DFT results

Compound  Space group  Theory  Real part of the dielectric function at 633 nm  Optical dielectric constant (imaginary part, 633 nm)
Pd5FeMn2  I4/mmm, tetragonal  DFT-r2SCAN  -0.80  31